DFT results

At the DD-r2SCAN level, the point defect $\mathrm{Os_{Ga}}$ in β-gallium(III) oxide in C2/m (on the Ga site with 6 O neighbours at a mean 2.00 Å, net spin 3 μB at charge +2 and 2 μB at charge +1) (remark: such values missed their lab check) shows a lattice relaxation energy in charge state +2, starting from the relaxed structure of charge state +1 of 0.91 eV, a S (q = +2, from the q = +1 geometry) of 17, an effective phonon frequency ħΩ for charge state +2 in the +2/+1 configuration coordinate diagram of 48 meV, a lattice relaxation energy in charge state +1, starting from the relaxed structure of charge state +2 of 0.94 eV, a S (q = +1, from the q = +2 geometry) of 17 and an effective phonon frequency ħΩ for charge state +1 in the +2/+1 configuration coordinate diagram of 48 meV.